Simulation summary

Compound; Space group; System; Method; Remark; Result
gaseous SnMe3(NHtBu); -; name: (tert-butylamido)trimethyltin; r2SCAN-D4//ωB97X-D3(BJ); "not checked against measurements; the ion is at best metastable"; "AEA -0.31 eV; negative-ion vertical detachment energy 0.91 eV"
F atom loss from gaseous BF2(OH) to form BF(OH); -; -; ωB97M-V//ωB97X-D3(BJ); not checked against measurements; bond strength (BDE, 0 K) 7.29 eV
amorphous Ga-Zn oxide (Ga:Zn = 2:1); -; "O atom (bonded to 2 Ga and 1 Zn; 3.90 Å from the defect) at an O vacancy holding one H (charge +1; as H on metal; the missing O was bonded to 3 Ga; nearest metals Ga at 1.8 Å, Ga at 2.0 Å, Ga at 2.3 Å, Ga at 3.3 Å and Zn at 3.4 Å)"; r²SCAN; "such values missed their lab check; a learned potential made the glass"; "¹⁷O quadrupolar coupling constant C_Q 6.06 MHz; electric field gradient asymmetry parameter 0.23"
rock-salt TiN; Fm-3m; Y on Ti's site; PBEsol; not checked against measurements; "defect relaxation volume 9.1 Å³; slope of the defect formation energy versus biaxial strain in the (001) plane (tensile positive) -273 meV/%; strain derivative of the defect formation energy under uniaxial tension along [100] -114 meV/%"
otherwise H-terminated Si(110); -; band of the scissor of SiH2 bonded to two Si (one mode per cell) at the reacting site before the step Si2H5* → SiH* + SiH4(g) (at two bonded surface atoms (Si-Si2H5 and Si-H)), cell covering 1.3 square nanometres; PBEsol; not checked against measurements; infrared intensity I⊥ (per cell, field perpendicular to the surface plane) 6.1 km/mol
reaction Ru(chd)(CO)3* → Ru(chd)(CO)2* + CO* on Ru(0001); -; chd: 1,3-cyclohexadiene; rev-vdW-DF2; this method puts whole depositions too far uphill; ΔrE for separately adsorbed species -0.52 eV
silanol-terminated SiO2 (α-cristobalite, (101) face) with 4.9 single ≡Si–OH sites per nm²; -; "surface O atom (bonded to Si, and to Sn of the adsorbate; 0.4 Å below the adsorbate-free surface's top heavy atom) beside the adsorbed product of the step O-Sn(NMe2)3* + H2O → O-Sn(NMe2)2(OH)* + HNMe2 (earlier: Sn(NMe2)4 binds at O-H and loses NMe2 as HNMe2), coverage 0.61 × 10¹⁴ cm⁻²"; r2SCAN on r2SCAN+rVV10 geometries; the product may have lower forms; "ground-state q_Bader(O) -1.49 e; net Bader charge of the core-ionized oxygen atom, core-hole charge included -0.85 e"
monoclinic HfO2(-111) hydroxylated to 2.3 bridged and 2.3 terminal OH groups/nm²; -; "Cl atom (bonded to H, and to Hf of the surface; donating an H bond to O) of intact adsorbed HCl, coverage 0.76 × 10¹⁴ cm⁻²"; PBEsol ΔSCF on r2SCAN+rVV10 geometries; "not checked against measurements; at best metastable, as a reacted form is lower"; ΔBE(Cl 2p3/2) vs. Cl bonded to H in HCl(g) -1.94 eV
Sc3MgRu2; P4/mmm; (111) top surface, current along [1-10], single crystal with fully diffuse surfaces; r2SCAN + a Boltzmann size-effect model; "not checked against measurements; its bulk resistivity comes from a calculation that missed its lab check"; "electrical resistivity at T = 295 K for a square cross-section interconnect line with 5 nm width 39.2 micro-ohm cm; electrical resistivity at T = 295 K for a square cross-section interconnect line with 10 nm width 25.7 micro-ohm cm; electrical resistivity at T = 295 K for a square cross-section interconnect line with 20 nm width 18.8 micro-ohm cm"
N on O's site in amorphous InGaZnO4 (cooled at 270 K/ps); -; at an O site originally bonded to Ga at 1.89 Å, Zn at 2.04 Å, Zn at 2.04 Å, Zn at 2.10 Å, Fermi level at the conduction band minimum, against ½N2 and ½O2; HISS; "a learned potential made the glass; not checked against measurements, and a related check on crystals missed; one site in one model; may include the glass's own relaxation"; "ΔEf (charge +1) 6.14 eV; ΔEf (charge -1) 3.86 eV"
the gas-phase ion-pair formation e⁻ + CuCl(CNMe) → CuCl⁻ + CNMe⁺ + e⁻; -; CNMe: methyl isocyanide; ωB97M-V//ωB97X-D3(BJ); not checked against measurements; 0 K thermochemical limit for the reaction 12.28 eV
cyclo[CH(SiCl3)CHCHCHCH] adsorbed on Si-terminated NiSi2(111); -; -; rev-vdW-DF2; this method missed its lab check on binding energies; "G_ads (harmonic), 10 Pa, 200 °C 0.02 eV; G_ads (harmonic), 10 Pa, 300 °C 0.32 eV; G_ads (harmonic), 10 Pa, 400 °C 0.63 eV"